MACE-MPA-0 (machine-learned potential) predicts that Al3V3As8 (P-6) (remark: without LO-TO splitting) has a highest optical phonon frequency at Γ of 340 cm⁻¹. DFT (LDA) gives LaPd2As2 (I4/mmm) (+2% biaxial strain in the (001) plane) (remark: without LO-TO splitting) a highest optical phonon frequency at Γ of 244 cm⁻¹.